With DFT-PBEsol, we obtain for Sn_Si at the (011) twin boundary of MnP-type NiSi (1 solute atom per 0.66 nm²) (remark: not checked against measurements) a Rice-Wang change in the work of separation per solute atom (negative if embrittling) (solute at its most stable site on either fracture surface) of -1.50 eV. With DFT-PBEsol, we obtain for B substituting for Si at the coincidence CoSi2–Ta interface (Si-terminated CoSi2(111), bcc Ta(110)) (one solute atom per 1.22 nm², with Ta strained 0.5% and -1.5% to fit a 5:8 surface-cell match at 24.7° rotation) (remark: the same calculation in r2SCAN missed its lab check; an idealized interface, with no sites tried inside the Ta; the conductor would break within itself first) a Rice-Wang change in the work of separation per solute atom (negative if embrittling) (solute on the Ta fracture surface) of 1.14 eV. Calculations on Se-doped Σ5 (210)[001] symmetric tilt grain boundary of bcc Mo (1 solute atom per 0.89 nm²) with DFT-r2SCAN (remark: only its sign was checked against measurements) yield a Rice-Wang change in the work of separation per solute atom (negative if embrittling) (solute at its most stable site on either fracture surface) of -2.98 eV and a change in the work of separation per area (solute at its most stable site on either fracture surface) of -0.54 J/m². Calculations on interstitial B at the Σ5 (310)[001] symmetric tilt grain boundary in θ-CuAl2 (1 solute atom per 0.91 nm²) with DFT-r2SCAN (remark: not checked against measurements; on the faces it's nearly two separate defects; the fracture surfaces are metastable) yield a Rice-Wang change in the work of separation per solute atom (negative if embrittling) (solute at its most stable site on either fracture surface) of -0.46 eV, a change in the work of separation per area (solute at its most stable site on either fracture surface) of -0.08 J/m² and a free-surface segregation energy from an interstitial site in bulk CuAl2 (negative if bound) (solute at its most stable site on either fracture surface) of -0.78 eV. With DFT-PBEsol, we obtain for fcc Cu Σ3(111)[1-10] symmetrical tilt grain boundary with V solute (1 solute atom per 0.66 nm²) (remark: only its sign in r2SCAN was checked against measurements) a Rice-Wang change in the work of separation per solute atom (negative if embrittling) (solute at its most stable site on either fracture surface) of -0.01 eV. Calculations on Zr substituting for Rh at the Σ3 (112)[1-10] symmetric tilt grain boundary in CsCl-type RhAl (one solute atom per 0.87 nm²) with DFT-PBEsol (remark: not checked against measurements) yield a Rice-Wang change in the work of separation per solute atom (negative if embrittling) (solute at its most stable site on either fracture surface) of -1.64 eV. Calculations on Sn substituting for Si at the coincidence interface of Si-terminated CoSi2(111) with Ru(0001) (one solute atom per 0.86 nm², matched at 7:13 surface cells, rotated by 5.2°, Ru strained by 2% and 2%) with DFT-PBEsol (remark: the same calculation in r2SCAN missed its lab check; an idealized interface, with no sites tried inside the Ru; the conductor would break within itself first) yield a Rice-Wang change in the work of separation per solute atom (negative if embrittling) (solute on the CoSi2 fracture surface) of -1.24 eV. With RPBE, we obtain for Sn substituting for Ir at the Σ3 (111)[1-10] symmetric tilt grain boundary in CsCl-type IrAl (one solute atom per 0.62 nm²) (remark: not checked against measurements; the fracture surfaces are metastable) a Rice-Wang change in the work of separation per solute atom (negative if embrittling) (solute at its most stable site on either fracture surface) of -2.81 eV.